- gas-phase ion-pair formation e⁻ + Cr(CO)5(SMe2) → Cr(CO)4(SMe2)⁻ + CO⁺ + e⁻: B2GP-PLYP-D3(BJ)//ωB97X-D3(BJ) (remark: not checked against measurements; spin-contaminated) thermochemical threshold energy at 0 K 14.89 eV
- gas-phase dissociative ionization e⁻ + Cu(nacnac)(OH2) → Cu(OH2)⁺ + nacnac + 2 e⁻, nacnac: N,N'-dimethyl-2,4-pentanediiminato: r²SCAN-D4//ωB97X-D3(BJ) (remark: not checked against measurements) thermochemical threshold energy at 0 K 10.30 eV
- the gas-phase dissociative electron attachment e⁻ + YEt2(NH2) → YEt(NH2)⁻ + C2H5: CCSD(T)//ωB97X-D3(BJ) (remark: not checked against measurements) thermochemical threshold energy at 0 K 1.74 eV
- gas-phase dissociative electron attachment e⁻ + NbF4(OtBu) → NbF4 + OtBu⁻: PBE0-D3(BJ)//ωB97X-D3(BJ) (remark: not checked against measurements) thermochemical threshold energy at 0 K 2.31 eV
- gas-phase ion-pair formation e⁻ + BMe2Ph → BMePh⁺ + CH3⁻ + e⁻: CCSD(T)//ωB97X-D3(BJ) (remark: not checked against measurements) thermochemical threshold energy at 0 K 10.15 eV
- gas-phase ion-pair formation e⁻ + TeMePh → TeMe⁻ + Ph⁺ + e⁻: B2GP-PLYP-D3(BJ)//ωB97X-D3(BJ) (remark: not checked against measurements) thermochemical threshold energy at 0 K 9.30 eV
- gas-phase dissociative electron attachment e⁻ + LaCl2(OEt) → LaCl2 + OEt⁻: PBE0-D3(BJ)//ωB97X-D3(BJ) (remark: not checked against measurements) thermochemical threshold energy at 0 K 3.30 eV
- the gas-phase ion-pair formation e⁻ + LaH(iPr)2 → La(iPr)2⁺ + H⁻ + e⁻: B2GP-PLYP-D3(BJ)//ωB97X-D3(BJ) (remark: not checked against measurements) thermochemical threshold energy at 0 K 6.72 eV
- gas-phase dissociative electron attachment e⁻ + TeH(NHtBu) → TeH + NHtBu⁻: ωB97M-V//ωB97X-D3(BJ) (remark: not checked against measurements) thermochemical threshold energy at 0 K 1.18 eV
- gas-phase ion-pair formation e⁻ + Hf(NMe2)3(SMe) → Hf(NMe2)3⁺ + SMe⁻ + e⁻: ωB97M-V//ωB97X-D3(BJ) (remark: not checked against measurements) thermochemical threshold energy at 0 K 7.58 eV
- the gas-phase dissociative electron attachment e⁻ + HfCp(NH2)2 → HfCp(NH2) + NH2⁻: CCSD(T)//ωB97X-D3(BJ) (remark: not checked against measurements) thermochemical threshold energy at 0 K 3.66 eV
- the gas-phase dissociative electron attachment e⁻ + V(NtBu)H3 → VH3 + NtBu⁻: B2GP-PLYP-D3(BJ)//ωB97X-D3(BJ) (remark: not checked against measurements; the double hybrid and the other functionals disagree) thermochemical threshold energy at 0 K 4.97 eV
- gas-phase dissociative ionization e⁻ + CuCp(OH2) → CuCp⁺ + H2O + 2 e⁻: CCSD(T)//ωB97X-D3(BJ) (remark: not checked against measurements) thermochemical threshold energy at 0 K 8.58 eV
- the gas-phase dissociative ionization e⁻ + Co(NH2)(iPr-amd) → Co(iPr-amd)⁺ + NH2 + 2 e⁻, iPr-amd: N,N'-diisopropylacetamidinato: ωB97M-V//ωB97X-D3(BJ) (remark: not checked against measurements) thermochemical threshold energy at 0 K 9.50 eV
- electron-attachment-induced cleavage of vapor-phase TaF4(NiPr2) into neutral TaF3(NiPr2) and the atomic fluorine anion: B2GP-PLYP-D3(BJ)//ωB97X-D3(BJ) (remark: not checked against measurements) thermochemical threshold energy at 0 K 2.72 eV
- gas-phase dissociative ionization e⁻ + P(SiMe3)Cl2 → PCl2 + SiMe3⁺ + 2 e⁻: r²SCAN-D4//ωB97X-D3(BJ) (remark: not checked against measurements) thermochemical threshold energy at 0 K 8.96 eV
- gas-phase dissociative ionization e⁻ + Sb(NMe2) → Sb + NMe2⁺ (rearranged) + 2 e⁻: ωB97M-V//ωB97X-D3(BJ) (remark: not checked against measurements; a ground state's spin is unsure) thermochemical threshold energy at 0 K 7.63 eV
- gas-phase dissociative electron attachment e⁻ + SiMe3(CF3) → SiMe2(CF3) + CH3⁻: CCSD(T)//ωB97X-D3(BJ) (remark: not checked against measurements) thermochemical threshold energy at 0 K 3.96 eV
- gas-phase dissociative ionization e⁻ + CoCp(vtms) → Co(vtms) + Cp⁺ + 2 e⁻, vtms: vinyltrimethylsilane: r²SCAN-D4//ωB97X-D3(BJ) (remark: not checked against measurements; a ground state's spin is unsure) thermochemical threshold energy at 0 K 12.19 eV
- the gas-phase dissociative ionization e⁻ + TaCl(NMe2) → TaCl + NMe2⁺ (rearranged) + 2 e⁻: B2GP-PLYP-D3(BJ)//ωB97X-D3(BJ) (remark: not checked against measurements; a ground state's spin is unsure; spin-contaminated) thermochemical threshold energy at 0 K 10.13 eV
- gas-phase ion-pair formation e⁻ + Mg(NH2)(NHtBu) → Mg(NHtBu)⁺ (rearranged) + NH2⁻ + e⁻: PBE0-D3(BJ)//ωB97X-D3(BJ) (remark: not checked against measurements) thermochemical threshold energy at 0 K 9.53 eV
- the gas-phase dissociative electron attachment e⁻ + GeCl3(NMe2) → GeCl3⁻ + NMe2: CCSD(T)//ωB97X-D3(BJ) (remark: not checked against measurements) thermochemical threshold energy at 0 K -0.59 eV
- gas-phase dissociative electron attachment e⁻ + CrCp(CO)2(NO) → Cr(CO)2(NO) + Cp⁻: ωB97M-V//ωB97X-D3(BJ) (remark: not checked against measurements; the double hybrid and the other functionals disagree; spin-contaminated) thermochemical threshold energy at 0 K 2.29 eV
- gas-phase ion-pair formation e⁻ + CoCp(CO)(NCMe) → CoCp(CO)⁻ + MeCN⁺ + e⁻, NCMe: acetonitrile: PBE0-D3(BJ)//ωB97X-D3(BJ) (remark: not checked against measurements; the double hybrid and the other functionals disagree; a ground state's spin is unsure) thermochemical threshold energy at 0 K 11.42 eV
- gas-phase dissociative ionization e⁻ + SnH2(NMe2)2 → SnH2(NMe2)⁺ + NMe2 + 2 e⁻: CCSD(T)//ωB97X-D3(BJ) (remark: not checked against measurements) thermochemical threshold energy at 0 K 9.15 eV
- gas-phase dissociative ionization e⁻ + SiMe2F(NHSiMe3) → SiMe2(NHSiMe3) + F⁺ + 2 e⁻: CCSD(T)//ωB97X-D3(BJ) (remark: not checked against measurements) thermochemical threshold energy at 0 K 24.30 eV
- gas-phase dissociative electron attachment e⁻ + TaF5(NCMe) → TaF4(NCMe)⁻ (rearranged) + F, NCMe: acetonitrile: B2GP-PLYP-D3(BJ)//ωB97X-D3(BJ) (remark: not checked against measurements) thermochemical threshold energy at 0 K 3.36 eV
- gas-phase dissociative electron attachment e⁻ + ScCp2(SiH3) → ScCp2 + SiH3⁻: B2GP-PLYP-D3(BJ)//ωB97X-D3(BJ) (remark: not checked against measurements) thermochemical threshold energy at 0 K 1.37 eV
- gas-phase dissociative electron attachment e⁻ + PdF(acac) → Pd(acac)⁻ + F, acac: acetylacetonato: r²SCAN-D4//ωB97X-D3(BJ) (remark: not checked against measurements) thermochemical threshold energy at 0 K 3.22 eV
- EI channel yielding rearranged C5HF6O2⁺ and neutral SiCl3 from gas-phase SiCl3(C5HF6O2), with 2 electrons outgoing, hfac: hexafluoroacetylacetonato: PBE0-D3(BJ)//ωB97X-D3(BJ) (remark: not checked against measurements) thermochemical threshold energy at 0 K 14.03 eV
- gas-phase dissociative electron attachment e⁻ + V(NHMe)4 → V(NHMe)3⁻ + NHMe: PBE0-D3(BJ)//ωB97X-D3(BJ) (remark: not checked against measurements) thermochemical threshold energy at 0 K 2.66 eV
- the gas-phase dissociative electron attachment e⁻ + SeMePh → SeMe + Ph⁻: B2GP-PLYP-D3(BJ)//ωB97X-D3(BJ) (remark: not checked against measurements) thermochemical threshold energy at 0 K 2.12 eV